First-principles data

DFT (PBEsol) run on KSmSe₂ in R3̄m (remark: without LO-TO splitting) finished: highest-frequency Γ mode without LO–TO splitting = 160 1/cm